First-principles data

Cs$_{3}$MgInSn$_{3}$ (P2$_{1}$/m), element: In by r²SCAN -> average In 3d5/2 screening shift 0.43 eV